| compound | symmetry | system | theory | surface energy σ [J/m2] |
|---|---|---|---|---|
| Sr2RuTaO6 | P21/c | (110) surface | r2SCAN | 1.41 |
| KSH | P21/m | (100) surface | r2SCAN | 0.13 |
| LuPd7 (331) surface | Fm-3m | - | r2SCAN | 1.71 |
| rhombohedral As2Te3 (0001) surface | - | - | r2SCAN+D4 | 0.15 |